BLYP+D3(BJ) run on CdSiN2 in #122, at 4 GPa finished: volume = 11.7 Å³/atom
HSE03 run on LaIr2B2N in #139, +1.6% uniaxial strain along [001] (remark: without LO-TO splitting) finished: highest zone-center phonon = 1045 cm-1
DFT (r2SCAN) run on MgF2 in Pa-3 finished: lattice constant a = 4.918 Å, density = 3.479 g/cm³, mean distance to the nearest neighbour = 2.009 Å, shortest distance from Mg to its first shell of neighbours = 2.009 Å, longest distance from Mg to its first shell of neighbours = 2.009 Å [expt.: MgF2 (sellaite, P42/mnm): density 3.177 g/cm³ (X-ray)]
SevenNet-l3i5 (machine-learned potential) run on Ti2PdIn in #123 finished: lowest optical phonon at the zone centre (negative if imaginary) = 79.43 cm⁻¹
HISS run on tetragonal PbTiO3 in P4mm, +3% biaxial strain in the (100) plane, other dimensions held finished: calculated band gap = 3.80 eV
DFT (PBEsol) run on SnCdSeTe in #99 finished: volume = 26.9 Å³/atom
HSE12 run on PdAl2 in #225 (remark: without LO-TO splitting) finished: highest zone-center phonon = 279 cm-1
DFT (r2SCAN) run on aluminum nitride finished: shear modulus (Hill average) = 133.9 GPa, Young's modulus (Hill average) = 331.9 GPa, elastic constant C11 = 412.0 GPa, elastic constant C12 = 139.7 GPa, elastic constant C13 = 105.8 GPa, elastic constant C33 = 387.5 GPa [expt.: shear modulus 127 GPa (ceramic, hot pressed, 1% porosity), Young's modulus 345 GPa (hexagonal), C11 411 GPa (wurtzite, single crystal, Brillouin scattering), C12 149 GPa (wurtzite, 298 K), C13 98.9 GPa (single crystal, ultrasonic pulse-echo), C33 389 GPa (wurtzite, 298 K)]
DFT (PBEsol) run on Hf3C2N in #139 finished: resistivity at 300 K = 12.2 μΩ cm
DFT (r2SCAN) run on RbTlBa2Br6 in #146 finished: electron effective mass = 1.18 m_e
TM run on In3GaAl2Sb6 in P-4m2 (remark: doubtful: it includes the strain energy of another functional's geometry) finished: formation energy = -0.03 eV/atom
DFT (r2SCAN) run on BiTaS4 in #88 finished: hole mass (harmonic mean over directions) = 0.773 m_e